Crystal  Case  Method  Remark  Result
bare (100) face of TiN  reaction Ru(tmm)(CO)3 → Ru(tmm)(CO)2* + CO* (Ru(tmm)(CO)3 = tricarbonyl(trimethylenemethane)ruthenium) at a full inhibitor layer of pyrrole (bound by pyrrole → C4H4N* + ½ H2; 3.9 per nm²), lateral cell area: 1.78 nm²  optB88-vdW//r2SCAN+rVV10  not checked against measurements; from a constrained structure, not a true saddle; the inhibitors move aside, over an unknown barrier  transition-state energy (relative to the separated reactants) 0.82 eV; activation barrier (from the adsorbed state) 1.92 eV; shift of the transition-state energy by the inhibitor (inhibited less uninhibited surface, each at its best site) 1.39 eV
SiO2(101) (α-cristobalite, 4.9 single SiOH/nm²)  reaction O-H* + Ru(EtCp)2 → O-Ru(EtCp)* + EtCpH (Ru(EtCp)2 = bis(ethylcyclopentadienyl)ruthenium) at a full inhibitor layer of (dimethylamino)trimethylsilane (bound by SiMe3(NMe2) + H* → SiC3H9* + C2H7N; 2.5 per nm²), lateral cell area: 1.63 nm²  ωB97M-V//r2SCAN+rVV10  not checked against measurements; a higher saddle may lie on the way  transition-state energy (relative to the separated reactants) 3.13 eV; activation barrier (from the adsorbed state) 3.85 eV
bare W(110)  reaction C7H5O* + H2O → benzaldehyde + OH* at a full inhibitor layer of benzaldehyde (bound by benzaldehyde → C7H5O* + ½ H2; 2.0 per nm²), 1.48 nm² cell  RPBE//r2SCAN+rVV10  r2SCAN+rVV10 missed its lab check on layers' densities and losses  transition-state energy (relative to the separated reactants) 0.74 eV; reaction energy (from the separated reactants to the adsorbed products) -0.52 eV; reaction energy (from the separated reactants to the separated products) 1.33 eV; reaction energy (from the separated reactants to the separated products, with the surface annealed) 1.04 eV; desorption energy of the gaseous product 1.85 eV
Cu2O(100) model of the Cu native oxide, with 5.6 bridging OH sites per nm²  reaction O-H* + Ru(tmm)(CO)3 → O-Ru(CO)3(tmm·H)* (Ru(tmm)(CO)3 = tricarbonyl(trimethylenemethane)ruthenium) at a full inhibitor layer of butylphosphonic acid (bound by BuPO3H2 + OH* → PC4H10O3* + H2O; 5.6 per nm²), less one molecule per cell,, lateral cell area: 1.43 nm²  optB88-vdW//r2SCAN+rVV10  not checked against measurements; from a constrained structure, not a true saddle; the reference layer relaxed to a lower form  transition-state energy (relative to the separated reactants) 4.59 eV; activation barrier (from the adsorbed state) 5.41 eV; shift of the transition-state energy by the inhibitor (inhibited less uninhibited surface, each at its best site) 4.42 eV
a-Si3N4 with 4.3 NH2/nm² and 4.3 NH/nm²  reaction N-H* + Hf(MeCp)2Me(OMe) → N-Hf(MeCp)2Me* + MeOH (Hf(MeCp)2Me(OMe) = methoxo(methyl)bis(methylcyclopentadienyl)hafnium) at a full inhibitor layer of acetylacetone (enol) (bound by Hacac + NH2* → C5H7O2* + NH3; 3.4 per nm²), lateral cell area: 1.16 nm²  ωB97M-V//r2SCAN+rVV10  not checked against measurements; from a constrained structure, not a true saddle; its edge-sharing tetrahedra may be unusually reactive; one patch of a glass that a learned potential made; the slab has a lower form  transition-state energy (relative to the separated reactants) 7.63 eV; activation barrier (from the adsorbed state) 8.55 eV; shift of the transition-state energy by the inhibitor (inhibited less uninhibited surface, each at its best site) 7.81 eV
wurtzite CoO(0001) with 5.7 bridging OH per nm² (a model of native cobalt oxide)  reaction Mo(NMe2)4 → Mo(NMe2)3* + NMe2* (with further changes of bonds; Mo(NMe2)4 = tetrakis(dimethylamido)molybdenum), lateral cell area: 1.40 nm²  rev-vdW-DF2//r2SCAN+rVV10  r2SCAN+rVV10 missed its lab check on barriers; this method nearly closes the oxide's gap  transition-state energy (relative to the separated reactants) -1.51 eV
hydroxylated monoclinic ZrO2(-111), with 4.5 bridging OH per nm²  reaction O-H* + Zr(NMe2)4 → O-Zr(NMe2)3* + HNMe2 (Zr(NMe2)4 = tetrakis(dimethylamido)zirconium), 1.33 nm² cell  r2SCAN+rVV10  this method missed its lab check on barriers; a lower path may exist  transition-state energy (relative to the separated reactants) -2.58 eV
amorphous Al2O3 with 7.2 OH per nm²  reaction O-H* + GaMe3 → O-GaMe2* + CH4 (GaMe3 = trimethylgallium) at a full inhibitor layer of (dimethylamino)trimethylsilane (bound by SiMe3(NMe2) + H* → SiC3H9* + C2H7N; 2.7 per nm²), less one molecule per cell,, 1.11 nm² cell  optB88-vdW//r2SCAN+rVV10  not checked against measurements; one patch of a glass that a learned potential made; the slab has a lower form  transition-state energy (relative to the separated reactants) -0.93 eV; activation barrier (from the adsorbed state) 0.40 eV; shift of the transition-state energy by the inhibitor (inhibited less uninhibited surface, each at its best site) -0.08 eV; reaction energy (from the separated reactants to the adsorbed products) -2.76 eV; reaction energy (from the separated reactants to the separated products) -2.41 eV
amorphous HfO2 with 6.7 OH per nm²  reaction [C5H9O2]* + Hf(NMe2)4 → NMe2* + [C5H9O2]Hf(NMe2)3* (Hf(NMe2)4 = tetrakis(dimethylamido)hafnium) at a full inhibitor layer of pivalic acid (bound by tBuCOOH + OH* → C5H9O2* + H2O; 3.3 per nm²), less one molecule per cell,, 1.19 nm² cell  ωB97M-V//r2SCAN+rVV10  not checked against measurements; from a constrained structure, not a true saddle; one patch of a glass that a learned potential made  transition-state energy (relative to the separated reactants) -0.52 eV; activation barrier (from the adsorbed state) 0.66 eV
amorphous SiCN:H with a hydrogen content of 21 at.% (simulation cell Si46N32C26H28)  reaction Si-H + NH3 → Si-NH2 + H2 of one molecule with one Si-H bond, average of 3 typical bonds  rev-vdW-DF2 on r2SCAN+rVV10 geometries  barely checked against measurements; the glass is a bond-switching model; this glass's gap and easiest reactions may be those of defects; probably about 0.2 eV too low, to judge by coupled cluster on molecules; at some sites a higher saddle may lie on the way  transition-state energy (relative to the free gas and the empty glass) 1.90 eV; activation barrier (from the molecule's lowest state beside the bond) 1.75 eV
a-TiO2  reaction Ti-O + NH3 → Ti-NH2 + H-O of one molecule with one Ti-O bond, at a typical Ti–O–Ti linkage of 146°, breaking bond 1.82 Å, target Ti bonded to 5 O, leaving O to 2 Ti  r2SCAN+rVV10  barely checked against measurements; a learned potential made the glass; other bonds change too; probably about 0.2 eV too low, to judge by coupled cluster on molecules; the search is unsure in glasses with a metal; the attacked bond doesn't fully break  transition-state energy (relative to the free gas and the empty glass) 2.11 eV; activation barrier (from the molecule's lowest state beside the bond) 1.10 eV
clean Cu(111) surface  reaction Hf(NEtMe)4 → C12H31HfN4* + H* (by C-H scission; Hf(NEtMe)4 = tetrakis(ethylmethylamido)hafnium) at a full inhibitor layer of 3-hexyne (bound by hexyne → C6H9* + ½ H2; 2.7 per nm²), less one molecule per cell,, lateral cell area: 1.48 nm²  r2SCAN+rVV10  not checked against measurements; the inhibitors move aside, over an unknown barrier  transition-state energy (relative to the separated reactants) 0.15 eV; activation barrier (from the adsorbed state) 1.23 eV; shift of the transition-state energy by the inhibitor (inhibited less uninhibited surface, each at its best site) 1.47 eV
P-doped amorphous SiO2 (PSG) with eight Si atoms for every P atom (simulation cell Si32P4O74)  reaction P-O + HCl → P-Cl + H-O of one molecule with one P-O bond, lowest located in a site search for this bond type  rev-vdW-DF2 on r2SCAN+rVV10 geometries  barely checked against measurements; the glass is a bond-switching model; probably about 0.2 eV too low, to judge by coupled cluster on molecules; a higher saddle may lie on the way  transition-state energy (relative to the free gas and the empty glass) 1.21 eV
a-Ta2O5 slab with 4.7 surface OH per nm²  reaction O-H* + MoO2Cl2 → O-MoOCl2(OH)* at a full inhibitor layer of acetic acid (bound by AcOH + OH* → C2H3O2* + H2O; 3.9 per nm²), less one molecule per cell,, lateral cell area: 1.27 nm²  r2SCAN+rVV10  not checked against measurements; from a constrained structure, not a true saddle; one patch of a glass that a learned potential made; the slab has a lower form  transition-state energy (relative to the separated reactants) -0.26 eV; activation barrier (from the adsorbed state) 1.57 eV; shift of the transition-state energy by the inhibitor (inhibited less uninhibited surface, each at its best site) 1.39 eV
clean Si(001)-2×1  reaction NH3(g) → NH2* + H* (dissociative adsorption) at the two atoms of one dimer (bare Ge and bare Ge), 2.36 nm² cell  HSE06-D3(BJ)//r2SCAN+rVV10  r2SCAN+rVV10 missed its lab check on barriers  transition-state energy (relative to the separated reactants) 0.22 eV; reverse barrier 1.22 eV
amorphous SiCN:H with a hydrogen content of 39 at.% (simulation cell Si36N22C28H54)  reaction Si-CH3 + HF → Si-F + CH4 of one molecule with one Si-CH3 bond, single site chosen for a low-energy product: bond length 1.85 Å, Si under attack with 2 N and 2 C neighbors, departing C with 3 H and 1 Si neighbors and angles to the bond of 108°, 110° and 114°  r2SCAN on r2SCAN+rVV10 geometries  barely checked against measurements; the glass is a bond-switching model; probably about 0.2 eV too low, to judge by coupled cluster on molecules; the highest of 2 saddles  transition-state energy (relative to the free gas and the empty glass) 1.85 eV; activation barrier (from the molecule's lowest state beside the bond) 1.84 eV